Simulation summary

zinc-blende GaP (F-43m), interstitial Pt | DFT-r2SCAN | shortest Pt–P bond length, q = +2: 2.33 Å | shortest Pt–P bond length, q = +1: 2.32 Å | shortest Pt–P bond length, q = 0: 2.35 Å